DFT results

Compound & Space group & Case & Theory & Result \\
\hline
Ag3CuCl2Br2 & R-3m & - & DFT (LDA) & calculated band gap Eg 0.4 eV \\
trigonal ordered Cd0.5Zn0.5Te & P3m1 & - & HSE06@PBE & calculated band gap Eg 1.6 eV \\
orthorhombic ordered Ba0.5Ca0.5TiO3 & Amm2 & -0.5% biaxial strain in the (001) plane & DFT (LDA) & average electron effective mass 0.65 m₀ \\
trigonal WCrS2Se2 & P3m1 & -1% biaxial strain in the (0001) plane & PBE+D3(BJ) & cell volume per atom 17 Å^3/atom \\
orthorhombic PbZnSeTe & Pmm2 & on the lattice of CdZnSeTe & hybrid DFT (HSE06) & calculated band gap Eg 0.0 eV \\
tetragonal ordered Mg0.25Zn0.75O & P-4m2 & +1.5% uniaxial strain along [110] & DFT-PBEsol & cell volume per atom 12 Å^3/atom \\
tetragonal SrPbH4 & P4/nmm & - & r²SCAN+D3(BJ) & density 5.675 g/cm^3; mean distance to the closest neighbouring atom 2.209 angstrom; unit-cell parameter a 4.217 angstrom; lattice constant c 9.837 angstrom; average distance from the H site to its first coordination shell 2.586 angstrom \\
trigonal SrTiI2 & P-3m1 & - & SevenNet-l3i5 (machine-learned potential) & Voigt–Reuss–Hill shear modulus 10.17 GPa; E_VRH 26.97 GPa; elastic tensor component C11 29.72 GPa; elastic tensor component C12 17.55 GPa; elastic tensor component C13 26.40 GPa; elastic tensor component C33 54.41 GPa \\
Au2BrI & Amm2 & +2% biaxial strain in the (010) plane & PBE+D3(BJ) & unit-cell parameter a 3.880 angstrom; lattice parameter b 6.950 angstrom; lattice constant c 8.589 angstrom; density 8.614 g/cm^3; mean distance to the closest neighbouring atom 2.636 angstrom; shortest I–X distance (X in the first shell) 2.693 angstrom \\
LuIn2GaO6 & R3 & on the lattice of ScIn2GaO6 & r²SCANh & calculated band gap Eg 4.1 eV \\
orthorhombic ordered Al0.75In0.25P & Amm2 & Ima2 order & MACE-MPA-0 (machine-learned potential) & cell volume per atom 22 Å^3/atom \\
monoclinic In2GaBSb4 & Pm & - & PET-OMat-S (machine-learned potential) & incompressibility 46 GPa \\